According to DFT-PBEsol, the (0001) surface of D019 MgCd3 (7.5 Å thick film) has an E_surf of 0.6 J/m2.
According to DFT-PBE, the (100) surface of Hg5Se2Te3 (space group C2) (5.1 Å thick film) (remark: doubtful: the cells may differ in a second way, such as a distortion that only some of them made, so their differences needn't come from the stated change) has an E_surf of 0.2 J/m2.
At the revPBE level, the (11-20) surface of WP (space group P-6m2) (9.6 Å thick film) (remark: doubtful: it includes the strain energy of another functional's geometry) shows an E_surf of 2.3 J/m2.
At the SevenNet-0 (machine-learned potential) level, the (010) surface of W2MoGeSi5 (space group Cm) (9.1 Å thick film) shows an E_surf of 1.1 J/m2.
At the revPBE level, the (110) surface of MgLaAuAl (space group F-43m) (12.7 Å film) (remark: doubtful: it includes the strain energy of another functional's geometry) shows an E_surf of 0.7 J/m2.
According to MACE-MPA-0 (machine-learned potential), the (100) surface of Co2GeSi (space group C2/m) (11.6 Å film) has an E_surf of 1.7 J/m2.
At the MACE-MPA-0 (machine-learned potential) level, the (100) surface of Cd2SSe (space group Pmn2_1) (8.4 Å thick film) shows an E_surf of 0.3 J/m2.
At the MACE-MPA-0 (machine-learned potential) level, the (11-20) surface of InAlAsSb (space group R3m) (8.6 Å film) shows an E_surf of 0.3 J/m2.
According to MACE-MPA-0 (machine-learned potential), the (11-20) surface of InGaAsSb (space group R3m) (8.5 Å thick film) has an E_surf of 0.3 J/m2.
According to MEAM (force field), the (001) surface of CoFe (space group Imma) (12.1 Å film) has an E_surf of 2.5 J/m2.
At the DFT-PBEsol level, the (001) surface of cotunnite SrF2 (3.7 Å thick film) shows an E_surf of 0.4 J/m2. Measurements on SrF2 (fluorite, Fm-3m) find a surface energy of 0.356 J/m² (controlled cleavage).
According to PET-OMat-S (machine-learned potential), the (110) surface of CoNiSnSi (space group P4mm) (6.8 Å thick film) has an E_surf of 0.8 J/m2.